Simulation summary

## Cr6GaGe (Pm-3, #200)
DFT (r2SCAN) results
nearest-neighbour spacing d(Cr–Cr): 2.35 Å
first-neighbor distance r(Cr–Ge): 2.63 Å
first-neighbor distance r(Cr–Ga): 2.64 Å

## La3Ni4P4 (Immm, #71)
DFT (r2SCAN) results
first-neighbor distance r(Ni–P): 2.24 Å
first-neighbor distance r(La–Ni): 3.02 Å